DFT results

crystal; space group; case; functional; remark; result
monoclinic C10H4Br2N4S4; P2_1/c; at a pressure of 4 GPa; HSE06+D3(BJ); -; lowest ω_opt(Γ) (< 0 if imaginary) 41.21 cm-1
La2Pt2O7; Fd-3m; -; r²SCAN+rVV10; -; atomic volume 13 Å^3/atom
HfZrNi2Au; Cmmm; -1% biaxial strain in the (001) plane; BEEF-vdW; -; "energy relative to the unstrained structure 2.453 meV per atom; average in-plane stress (σxx + σyy)/2 (tensile > 0) -2.110 GPa"
Ti3C; Cmcm; -; optB86b-vdW; doubtful: it includes the strain energy of another functional's geometry; formation energy from the elements -0.4 eV per atom